First-principles data

orthorhombic TaTi7Si8 in Pmmm, orthorhombic
functional: PET-OMAD-S (machine-learned potential)
isotropic shear modulus μ (Hill approximation): 50.54 GPa
Hill Young's modulus EH: 135.0 GPa
polycrystalline Poisson's ratio ν (Hill average): 0.335
longitudinal sound speed in the polycrystalline material: 6.167 km s⁻¹
polycrystalline transverse sound velocity: 3.070 km s⁻¹
elastic-constant Debye temperature TD: 422.2 K

monoclinic SnGe3O7 in C2, monoclinic
functional: MACE-MPA-0+D3(BJ) (machine-learned potential)
isotropic shear modulus μ (Hill approximation): 46.33 GPa
Hill Young's modulus EH: 122.1 GPa
polycrystalline Poisson's ratio ν (Hill average): 0.318
longitudinal sound speed in the polycrystalline material: 5.629 km s⁻¹
polycrystalline transverse sound velocity: 2.907 km s⁻¹
elastic-constant Debye temperature TD: 419.2 K